## Mg6RhZn [I4/mmm]
r²SCAN results
⟨q_Bader⟩(Mg): 0.90 e
⟨q_Bader⟩(Rh): -3.80 e
⟨q_Bader⟩(Zn): -1.59 e

## AgIn [P-6m2]
r²SCAN results
reflectance at a wavelength of 450 nm: 82 %
reflectance at a wavelength of 550 nm: 79 %
reflectance at a wavelength of 633 nm: 79 %
reflectance at a wavelength of 650 nm: 79 %

## Ti3Ge [Pmmn]
r²SCAN results
titanium 3d density of states at the Fermi energy per eV per titanium atom: 0.76
germanium 4s density of states at the Fermi energy per eV per germanium atom: 0.005
germanium 4p density of states at the Fermi energy per eV per germanium atom: 0.072

## Zr3Ni2Rh2As4 [Pm]
r²SCAN results
ħω_p: 1.96 eV
r.m.s. Fermi speed: 1.73 ×10⁵ m/s
ρλ: 25.0 ×10⁻¹⁶ Ω m²
plasma frequency along the direction where it is lowest: 1.40 eV
highest plasma frequency ωp in any direction: 2.37 eV
best-axis ρλ: 18.4 ×10⁻¹⁶ Ω m²

## ErSF [P4/nmm]
r2SCAN shifted to the HSE06 gap results
real part of the refractive index at 589 nm with the electric field perpendicular to c: 2.49
refractive index nc at 589 nm: 2.25

## La4BiTe3 [R-3m]
r2SCAN+rVV10 results
reflectance at a wavelength of 450 nm: 26 %
reflectance at a wavelength of 550 nm: 24 %
reflectance at a wavelength of 633 nm: 26 %
reflectance at a wavelength of 650 nm: 25 %

## Sc3Ta3Ru10B4 [Amm2]
r²SCAN results
number of electrons in occupied 2p states per B atom: 2.4
occupied B 2p band centre relative to EF: -3.97 eV

## Y6In2BO [Fm-3m]
r²SCAN results
elastic stiffness constant C11: 155 GPa
elastic stiffness constant C12: 37.1 GPa
elastic stiffness constant C44: 57.9 GPa

## NdPd2Ge [Pnma]
r²SCAN results
density of states at the Fermi energy: 0.40 per eV per atom

## MgAgBi [F-43m]
HSE06 results
calculated bandgap: 0.00 eV

## Gd5AgS8 [I-4]
HSE06 results
calculated bandgap: 2.37 eV

## Ba2Pd6ZnIn [R-3]
r²SCAN results
minimum Pd–Zn interatomic distance: 2.54 Å
minimum Pd–In interatomic distance: 2.69 Å
minimum Ba–Pd interatomic distance: 3.22 Å

## RbKHfS3 [C2/c]
r2SCAN+rVV10 results
splitting of the top two valence bands: 0.01 eV

## Fe2MnSn [I4mm]
r²SCAN results
remark: metallic, and in good metals electrons carry most of the heat
Pugh's ductility index (B/G): 2.36
longitudinal wave velocity: 4.67 km s⁻¹
shear sound velocity: 2.43 km s⁻¹
average sound speed v_avg: 2.72 km s⁻¹
T_Debye: 331 K
theoretical minimum κL: 0.89 W/(m·K)

## Ag4ZrF10 [I4/m]
r²SCAN results
elastic stiffness constant C16: 11.1 GPa

## Li2ZnSnF6 [R3]
r2SCAN + spin-orbit coupling results
r2SCAN gap with SOC: 3.68 eV